Compound, Space group, System, Functional, Remark, Result
O vacancy with 2 N in place of 2 O beside it near the interface of amorphous SiO2 on β-Ga2O3(-201), -, 1.0 Å from interface 1 on the β-Ga2O3 side, hybrid DFT (HSE06), one site in one model, net spin polarization N↑ − N↓ in charge state 0 0.00 Bohr magnetons
amorphous oxide with a metal composition of In:Ga:Zn = 5:1:3, -, "O atom (bonded to 3 In and 1 Ga at 2.00 to 2.25 Å), quenched structure 6, no defects", DFT (r2SCAN), such values missed their lab check; a learned potential made the glass, electric quadrupole coupling constant C_Q of the O-17 nucleus 4.15 MHz; electric-field-gradient (EFG) asymmetry η 0.13
hexagonal La2O3, P-3m1, "C_O center, total magnetization (μB): 2 for q = 0, 1 for q = -1", HISS, such values missed their lab check, "reorganisation energy λ for q = 0, starting at the q = -1 equilibrium geometry 0.78 eV; Huang–Rhys factor for lattice relaxation after the charge-state change -1 → 0, evaluated in charge state 0 23; energy of the effective phonon mode at charge 0, 1D configuration coordinate for the 0/-1 transition 26 meV; reorganisation energy λ for q = -1, starting at the q = 0 equilibrium geometry 0.79 eV; Huang–Rhys factor for lattice relaxation after the charge-state change 0 → -1, evaluated in charge state -1 23; energy of the effective phonon mode at charge -1, 1D configuration coordinate for the 0/-1 transition 26 meV"
gas-phase ion-pair formation e⁻ + SbMe2(OiPr) → SbMe(OiPr)⁺ + CH3⁻ + e⁻, -, -, ωB97M-V//ωB97X-D3(BJ), not checked against measurements, thermochemical threshold Eth(0 K) 9.50 eV
a-GaZnO (Ga:Zn = 1:1), -, "Zn atom (bonded to 4 O; 3.26 Å from the defect) at an O vacancy holding one H (charge -1; as H on metal; the missing O was bonded to 2 Ga and 1 Zn; nearest metals Zn at 1.7 Å, Ga at 1.7 Å, Ga at 2.1 Å, Zn at 3.4 Å and Ga at 3.5 Å)", DFT (r2SCAN), such values missed their lab check; a learned potential made the glass; metals trap two of the electrons, QCC C_Q for Zn-67 13.2 MHz; electric-field-gradient (EFG) asymmetry η 0.35
bare zinc-blende ZnS(110), -, "etch step HF(g) → F (on 1 Zn) + H (on 1 S), with the surface's Zn-S parted (HF splitting its H-F bond, starting over Zn and S), 1.22 nm² cell", HSE06-D3(BJ)//r2SCAN+rVV10, not checked against measurements; the product is barely a minimum, "Eb,rev 0.01 eV"
bare rutile TiO2(110), -, "ordered monolayer of the phosphonic acid C6H6F9O3P (R-PO(OH)2 → RPO3H* + H*, R = 1H,1H,2H,2H-perfluorohexyl, H* on a surface anion), 3.49 molecules per nm², 2 per cell", rev-vdW-DF2, "this kind of calculation missed its lab check; sensitive to the slab's thickness; such changes were mostly too negative; protons moved, so the layer isn't quite the equation's product", "change in work function after coating, taken as the vacuum-level step with band bending neglected 0.10 eV"
interstitial C defect in the near-interface region of a SiO2/4H-SiC(1-100) stack, -, "1.0 Å into the amorphous SiO2 from interface 2, bonded to 1 C + 1 O at charge +2, bonded to 1 C + 1 O + 1 Si at charge -2", HISS, one site in one model; shallow levels aren't counted; includes a wider rearrangement of the stack; the defect moves or rebonds away from this site, stable charge state at the VBM of 4H-SiC 2 e; equilibrium charge state at EF = EC in 4H-SiC 0.00 e
Rh(111)-supported Ta2 cluster, -, "best structure from the search, no reaction with the substrate", RPBE, the same calculation in r2SCAN+rVV10 missed its lab check, "energy released per atom when isolated adatoms aggregate into the cluster (positive if exothermic) -0.20 eV; detachment energy of one atom to an isolated adatom -0.39 eV; E_f/atom, referenced to the bulk metal 0.41 eV; average energy per atom needed to remove all atoms of the cluster from the surface to vacuum as free atoms 7.07 eV"
alpha-Al2O3, R-3c, "Co_i center, charge -1, atom: Co with 3 O at 1.83 to 2.24 Å and 4 Al at 2.07 to 2.32 Å, part of the defect", HSE06 ΔSCF on r2SCAN geometries, "such values missed their lab check, which had only other elements", Co 2p core-level binding energy shift relative to substitutional Co on the Al site in charge state 0 -9.27 eV
β-Si3N4(0001) with 6.0 NH2 and 6.0 NH per nm², -, "etch step (*N)GeF3 + HF(g) → *NH + GeF4(g) (HF breaking the last Ge-N back bond; once the site has reacted with 2 HF; Ge in place of the reacting Si atom; the site also has a dative bond to *NH; the site also has a dative bond to *NH2), 1.50 nm² cell", r2SCAN+rVV10, other bonds change too; the reference surface relaxed to a lower form, "top of the slab's occupied states relative to vacuum at the end of the step, with any evolved gas removed -4.27 eV; lowest unoccupied eigenvalue of the reacted slab, referenced to the vacuum level, with no gas-phase products present -0.55 eV; outward surface dipole change per cell from before to after the step, with any gas-phase product removed 0.83 e Å"
CH3CH2I* dissociation to CH3CHI* + H* on CO/Ru(0001) with 9.8 CO species/nm², -, periodic surface cell of 1.02 square nanometres, r2SCAN+rVV10//rev-vdW-DF2, the same calculation in rev-vdW-DF2 missed its lab check on clean surfaces' barriers; an adsorbed state may be short-lived; further bonds break past the saddle, "Ea,rev (from separately adsorbed products) 0.42 eV"
trigonal W2C, P-31m, "Ta diffusion via vacancies, substitutional on the W site, paired with V_W", PBEsol on r2SCAN geometries, not checked against measurements; activation energies built on it missed their lab check, "migration energy along [001] 3.13 eV; upper limit on the migration energy for diffusion in all three dimensions 3.22 eV; highest transition-state energy among the impurity hops, referenced to the ground-state impurity–vacancy complex 2.63 eV"
aqueous cleavage of the Si-As bond of SiF3-AsH2 (a cluster model of arsenic-doped silicon) by HF, -, "3 additional explicit water molecules, 1 M etchant, associative mechanism", ωB97M-V/SMD//B3LYP-D4, this method missed its lab check, gas-phase electronic contribution to the activation free energy at 25 °C 74.3 kJ/mol; continuum solvation correction ΔΔG_solv to the free-energy barrier at 25 °C -88.7 kJ/mol; ZPE part of the Gibbs barrier (25 °C) 6.6 kJ/mol; thermal enthalpy part of the Gibbs energy barrier at 25 °C 0.3 kJ/mol; entropy term (-TΔS) of the free energy barrier at 25 °C 51.5 kJ/mol
a-InGaO (In:Ga = 2:1), -, "O atom (bonded to 3 In and 1 Ga; 2.79 Å from the defect) at an O vacancy (charge +2; the missing O was bonded to 4 In; nearest metals In at 2.3 Å, In at 2.3 Å, In at 2.5 Å, In at 2.7 Å and Ga at 3.8 Å)", DFT (r2SCAN), "not checked against measurements; a learned potential made the glass; without the cell's charged background, about 0.2 eV higher per unit of positive charge; with the core hole its sign may differ", "ΔEB(O 1s, initial state) with respect to the pristine-film O average 0.38 eV; initial-state contribution to the O 1s binding energy shift, referenced to the same atom with no defect present 0.47 eV"
monoclinic HfO2, P21/c, "Cu on Hf's site, charge -2, 1 unpaired electron, Cu relaxed off the site, no free-carrier scattering, 1e20 defects/cm³, averaged over directions", PBEsol (partly with r2SCAN force constants) + T-matrix and Boltzmann transport, the same calculation in r2SCAN missed its lab check on dopants that give free carriers; leaves out scattering by the defect's spin or reorientation; the host's anharmonic force constants fit less well than usual, LTC at room temperature with the defect modelled solely by its mass difference ΔM 12.5 W/(m K)